DSH run on BaGa4O7 (C2/c), S_{O} (site 3 of 4), 1 in 14 finished: theoretical largest energy gap near the Fermi level = 5.588 eV, theoretical energy gap between occupied and unoccupied states = 5.588 eV
HSE06 run on AlB2As3 (I-4m2), Ge substituting for Al, 1 in 9 finished: theoretical largest energy gap near the Fermi level = 0.971 eV, theoretical energy gap between occupied and unoccupied states = 0.000 eV